Computed values

Within PBEsol+SOC, MgNa2SnSe4 (space group I-4, No. 82) is found to have an E_form of -0.86 eV per atom.